First-principles data

Calculations on chromium substituting for gallium in zinc-blende gallium monoarsenide (No. 216) (charge -1, 4 unpaired electrons, no free-carrier scattering, 1e20 defects/cm³) with HSE06 (partly with r2SCAN force constants) + T-matrix and Boltzmann transport (remark: the same calculation in r2SCAN missed its lab check on dopants that give free carriers; the defect's scattering is probably a little low; leaves out scattering by the defect's spin or reorientation; rough, as its electronic state depends on the k-points) yield a lattice thermal conductivity at 300 K (with only the defect's force-constant change) of 18.2 W/(m K).
With r2SCAN + T-matrix and Boltzmann transport, we obtain for indium substituting for magnesium in B1 magnesium monoxide (charge +1, no free-carrier scattering, 1e20 defects/cm³) (remark: this method missed its lab check on dopants that give free carriers; the defect's scattering is probably a little low) a lattice thermal conductivity at 300 K (with only the defect's force-constant change) of 49.7 W/(m K).
With r2SCAN + T-matrix and Boltzmann transport, we obtain for chlorine substituting for nitrogen in hexagonal gallium mononitride (charge +2, no free-carrier scattering, 1e20 defects/cm³, averaged over directions) (remark: this method missed its lab check on dopants that give free carriers; the defect's scattering is probably a little low) a lattice thermal conductivity at 300 K (with only the defect's force-constant change) of 126 W/(m K).
Calculations on hydrogen substituting for nitrogen in wurtzite aluminium nitride (No. 186) (neutral, H relaxed off the site, like an interstitial beside a vacancy, averaged over directions) with HSE06 (partly with r2SCAN force constants) + T-matrix and Boltzmann transport (remark: the same calculation in r2SCAN missed its lab check) yield a lattice thermal conductivity at 300 K (1e17 defects/cm³) of 339 W/(m K), a lattice thermal conductivity at 300 K (1e18 defects/cm³) of 330 W/(m K), a lattice thermal conductivity at 300 K (1e19 defects/cm³) of 271 W/(m K), a lattice thermal conductivity at 300 K (1e20 defects/cm³) of 133 W/(m K) and a lattice thermal conductivity at 300 K (1e21 defects/cm³) of 41.7 W/(m K).
With HSE06 (partly with r2SCAN force constants) + T-matrix and Boltzmann transport, we obtain for Te on P's site in zinc-blende InP (F-43m) (charge +1, no free-carrier scattering, 1e20 defects/cm³) (remark: the same calculation in r2SCAN missed its lab check on dopants that give free carriers) a lattice thermal conductivity at 300 K (with only the defect's mass change) of 35.7 W/(m K).
With r2SCAN + T-matrix and Boltzmann transport, we obtain for chlorine substituting for arsenic in zinc-blende indium monoarsenide (No. 216) (charge +2, no free-carrier scattering, 1e20 defects/cm³) (remark: this method missed its lab check on dopants that give free carriers; the defect's scattering is probably a little low; the host's gap nearly or wholly closes in this functional) a lattice thermal conductivity at 300 K (free paths limited by boundaries to 20 nm) of 2.47 W/(m K), a lattice thermal conductivity at 300 K (free paths limited by boundaries to 100 nm) of 4.30 W/(m K) and a lattice thermal conductivity at 300 K (free paths limited by boundaries to 1000 nm) of 7.08 W/(m K).
Calculations on niobium substituting for carbon in 4H-carborundum (No. 186) (4H polytype, quasi-cubic (k) C site, charge +1, Nb relaxed off the site, no free-carrier scattering, 1e20 defects/cm³, averaged over directions) with r2SCAN + T-matrix and Boltzmann transport (remark: this method missed its lab check on dopants that give free carriers; the defect's scattering is probably a little low) yield a lattice thermal conductivity at 300 K (with only the defect's force-constant change) of 203 W/(m K).
Calculations on fluorine substituting for nitrogen in c-boron nitride (charge +1, 1 unpaired electron, no free-carrier scattering, 1e20 defects/cm³) with r2SCAN + T-matrix and Boltzmann transport (remark: this method missed its lab check on dopants that give free carriers; the defect's scattering is probably a little low; leaves out scattering by the defect's spin or reorientation; rough, as an atom is too loosely held to be harmonic) yield a lattice thermal conductivity at 300 K (with only the defect's force-constant change) of 315 W/(m K).